Within r²SCAN+rVV10 on rescaled rev-vdW-DF2 geometries, one ruthenium atom incorporated on the titanium sublattice of TiSi at 0.8 Å below the Si/Ti-terminated (210) face (lattice parameters b < c < a) (remark: the same calculation in rev-vdW-DF2 missed its lab check on pure metals) is found to have a Ru-for-Ti substitution energy vs. solid ruthenium and titanium of 0.81 eV and a ΔE_seg (this site minus the equivalent site at 5.1 Å depth) of -0.61 eV.